First-principles data

When Os on Ga's site in wurtzite GaN (P63mc) (charge +2, spin 1/2, about Cs symmetry, nucleus: Ga with 4 N at 1.92 to 2.03 Å, 3.29 Å from the atom with the most spin, mean of 2 alike) is calculated with hybrid DFT (HSE06) (remark: the isotropic part lacks core polarization), the A_iso(⁶⁹Ga) is 31.5 MHz and the anisotropic part (A∥ − a_iso)/2 of the ⁶⁹Ga hyperfine interaction is 4.50 MHz.